Calculated properties

Q: What does MACE-MPA-0 (machine-learned potential) give for RuCoSi4 (space group R-3m, no. 166)?
A: The formation energy is -0.37 eV per atom.